Formula; Case; Functional; Remark; Transition-state energy relative to the adsorbed reactant [eV]
reaction Al(Me-amd)* → Al* + Me-amd* on Al-terminated NiAl(100); Me-amd: N,N'-dimethylacetamidinate; r2SCAN+rVV10//rev-vdW-DF2; the same calculation in rev-vdW-DF2 missed its lab check; 0.90
the reaction Ru(EtCp)2* → Ru(cyclo[C(CH2CH3)CCHCHCH])(EtCp)* + H* on Ru(10-15) precovered with 5.9 NH per nm²; 1.69 nm² cell; r2SCAN+rVV10//rev-vdW-DF2; "the same calculation in rev-vdW-DF2 missed its lab check on clean surfaces' barriers; the layer rearranges into a higher form than its reference, and a lower one may exist; an adsorbate's ring lies on the surface, and has nearly left its metal; an adsorbed state may be short-lived; the search may have missed a lower arrangement of the layer; the barrier may be too low, as DFT didn't follow the whole path"; 0.29